Calculated properties

formula	symmetry	method	density of electronic states g(E) within roughly 0.4 eV on either side of the Fermi level [states/eV per atom]
MoRuNi2	C2/m	BLYP	0.973